Formula; Space group; Case; Theory; N(EF) [states/(eV atom)]
RhSi; Pnma; free-standing (001) nanofilm (thickness 0.64 nm), 8 atomic layers, both faces Si-terminated and cut 0.93 Å above the next Rh layer; PBEsol on rescaled r²SCAN geometries; 0.533